Simulation summary

Compound & Space group & System & Method & Distance from I to its farthest first-shell neighbor [angstrom] & out-of-plane strain ε$_{⊥}$ for the (001) orientation [%] \\
\hline
Tl$_{2}$ClI & Amm2 & under biaxial strain of -2.4% in the (001) plane & rev-vdW-DF2 & 3.769 & 1.013 \\